crystal; symmetry; case; functional; remark; result
MgZr4N3; P63/mmc; no spin; r2SCAN meta-GGA; -; "density 5.97 g cm⁻³; cohesive energy 6.32 eV atom⁻¹; total density of states (TDOS) at EF 0.494 per eV per atom"
rhombohedral CsMo₆Te₇; R3̄; -; r2SCAN meta-GGA; -; average volume per atom 29 Å3/atom
rhombohedral Ag₃Te₃Y; R3̄; -; r2SCAN+rVV10; -; average volume per atom 27 Å3/atom
tetragonal BeRu₃V₂; P4/mmm; -; r2SCAN meta-GGA; -; formation energy -0.4 eV atom⁻¹
Sr5Nb5O17; Immm; neutral O vacancy, O-rich; GGA-PBEsol; -; defect formation enthalpy ΔHf 5.2 eV
orthorhombic Fe₃Pt₃V₂; Pmmm; -; r2SCAN meta-GGA; -; "largest atom-resolved magnetic moment 3.04 μB; magnetic polarization J 0.40 T; modulus of the electron spin polarization P(EF) 80 %"
orthorhombic GeK₂O₄Zn; Pca2₁; -; r2SCAN meta-GGA; -; "density 3.84 g cm⁻³; E_hull (compound itself excluded from the hull) -24 meV per atom; cohesive energy 4.18 eV atom⁻¹"
Cu2AlS3; Cc; -; r2SCAN+rVV10; -; "shear modulus 29 GPa; Young's modulus E 80 GPa"
monoclinic Cu₂Ge₄Tb₃(310) surface; C2/m; -; r2SCAN meta-GGA; on (310), next to Cu and Tb; "r2SCAN E_act for H₂O_ads dissociation 0.29 eV; energy of the H₂O dissociation transition state with the r2SCAN functional -0.679 eV; r2SCAN final-state (FS) energy of H₂O split into neighbouring adsorbates -1.90 eV"
V2AlN; P63/mmc; -; r2SCAN+rVV10; -; net spin moment 0.0 μB per atom
AgCuCdSiSe4; Pc; -; r2SCAN meta-GGA; -; net spin moment 0.0 μB per atom
MoSI; F-43m; (210) surface; r2SCAN meta-GGA; -; surface energy per unit area 0.4 J/m2
triclinic CuO₆V₂; P1̄; -; r2SCAN meta-GGA; the magnetic order is undecided; magnetic energy difference ΔE = E_other − EFM (lowest-energy other order) -0.3 meV per magnetic atom
orthorhombic Fe₂MnSn₃; Cmmm; hydrogen in an interstitial position; r2SCAN meta-GGA; -; "binding energy of a single interstitial H atom -0.11 eV; relaxation volume of one H interstitial 0.9 Å^3; ΔM_tot of the cell on adding one H atom 0.06 μB; decrease in total magnetic moment on adding one H atom -0.06 μB"
triclinic In₄LiMg₅; P1̄; -; r2SCAN meta-GGA; -; incompressibility 44 GPa
LiTi4N5; C2/m; (201) surface; r2SCAN meta-GGA; -; vacuum work function 2.9 eV